Simulation summary

| formula | symmetry | case | method | frequency below which heat is carried (50%) [cm-1] | frequency below which heat is carried (90%) [cm-1] |
|---|---|---|---|---|---|
| orthorhombic SmF$_{3}$ | - | temperature: 600 K | r2SCAN | 64 | 188 |
| MgNi4O8 | R-3m | at 300 K | r2SCAN+U | 96 | 239 |